We ran r²SCAN (VASP) on Ta substituting for Sc at the (111) antiphase boundary in scandium trialuminide (space group Pm-3m) (with a 1/2[1-10] translation across the fault, measured from the value at its bulk site) (remark: not checked against measurements; the reference site may not be converged) and found that its site energy (1.2 Å from the fault's middle, beside 11 Al and 1 Sc) is -0.492 eV, its site energy (3.5 Å from the fault's middle, beside 12 Al) is -0.080 eV, its site energy (5.9 Å from the fault's middle, beside 12 Al) is 0.020 eV and its site energy (8.3 Å from the fault's middle, beside 12 Al) is -0.046 eV.